Simulation summary

Formula & Space group & Case & Method & Remark & Result \\
\hline
Ba$_{3}$Au$_{2}$ & R$\bar{3}$ & -1% biaxial strain in the (0001) plane & PBEsol & - & lattice parameter a 9.848 Å; unit cell dimension c 19.06 Å; ρ 7.525 g/cm3; ⟨d$_{NN}$⟩ 3.292 Å; shortest Au–neighbor distance in the first coordination shell 3.276 Å; longest Au–X distance (X = first-shell neighbor) 3.635 Å \\
Hg$_{4}$SSe$_{2}$Te & P3m1 & - & r²SCAN & - & E$_{f}$ -0.2 eV/atom \\
GeSiN$_{2}$O & Cm & -1.5% uniaxial strain along [100] & RPBE+D3 & - & calculated direct band gap 3.567 eV \\
InGaPAs & P3m1 & +1.2% biaxial strain in the (0001) plane & HSE06 & - & calculated E$_{gap}$ 0.6 eV \\
Ca$_{3}$SnSe$_{4}$ & Pmmm & - & SCAN & - & V/N 27 Å3/atom \\
ordered MoSe$_{1.75}$S$_{0.25}$ & Cm & - & PBEsol & - & m$_{h}$* (harmonic average over directions) 0.847 m_0 \\
TaW$_{2}$ & I4/mmm & - & PBE & without LO-TO splitting & highest optical phonon frequency at Γ 206 cm^-1 \\
Co$_{3}$Ni$_{5}$B$_{4}$ & Amm2 & at 8 GPa & PBE & - & longest Ni–X distance (X = first-shell neighbor) 2.680 Å; dilatation ΔV/V -2.884 % \\